[RPBE] Ag4CdGe2S7 (Cc), (010) surface (remark: on (010), next to Ag and S): dissociative chemisorption energy of H2 with fragments on neighbouring sites at the RPBE level = 0.19 eV
[RPBE] Sc4SnN3 (P63/mmc), (0001) surface (remark: on the Sc side of (0001), next to Sc): dissociative chemisorption energy of H2 with fragments on neighbouring sites at the RPBE level = -2.65 eV